Calculated properties

HgZn3S3Te [Cm], +1.5% uniaxial strain along [001]
functional: PBEsol
elastic strain energy: 0.906 meV atom⁻¹
σ (uniaxial, tension positive): 0.864 GPa

osbornite (TiN), -2% uniaxial strain parallel to [001]
functional: PET-OMat-S (machine-learned potential)
elastic strain energy: 6.095 meV atom⁻¹
σ (uniaxial, tension positive): -10.50 GPa

Pt2Mo-type VNi2 [Immm], -1.5% biaxial strain in the (010) plane
functional: MEAM (force field)
remark: doubtful: it relaxed to a cell whose proportions differ from the given one's by over 8%
elastic strain energy: 9.037 meV atom⁻¹
mean in-plane stress (negative in compression): -8.128 GPa

MoW3S8 [R3m], -0.75% biaxial strain in the (0001) plane
functional: GFN1-xTB (tight binding)
elastic strain energy: 1.366 meV atom⁻¹
mean in-plane stress (negative in compression): -1.746 GPa